* AuAg2MnS4 (No. 121): TM (remark: doubtful: the cell and its end members may not have kept one structure) energy of mixing ΔE_mix (reference states: MnAg3S4 and MnAu3S4, both in space group I-42m) -1.334 meV per atom